{"compound": "Ge(100)-(2×1) with one SH and one H on each dimer, all SH on the same side of the dimer row", "system": "recoil ejection of H from the surface, topmost H, bonded to 1 surface S atom, initial velocity along the outward normal, 1.28 nm² supercell, T = 0 K", "method": "r2SCAN molecular dynamics", "remark": "this method missed its lab check on differences between elements' cohesive energies; a weaker kick sends it skimming sideways, and might free it in the end", "recoil energy threshold [eV]": 4.44, "ratio of threshold recoil energy to frozen-atom removal energy": 1.20}
{"compound": "reaction Si₂Cl₆* → 2 SiCl₃* on Si-terminated tetragonal MoSi₂(112) precovered with 19.4 Mo per nm²", "system": "1.24 nm² of surface per periodic cell", "method": "rev-vdW-DF2", "remark": "this method missed its lab check on clean surfaces' barriers; the clean surface's value is doubtful; only an estimate, as no saddle converged; a reactant or product has no intact minimum; it binds differently on the clean surface", "ΔETS relative to the clean surface (gas-phase reference for both) [eV]": -1.23}